the gas-phase ion-pair formation e⁻ + LaH(vinyl)2 → LaH(vinyl)⁺ + C2H3⁻ + e⁻ was studied in PBE0-D3(BJ)//ωB97X-D3(BJ) (remark: not checked against measurements), where its minimum energy thermochemically required for the reaction at 0 K equals 7.94 eV.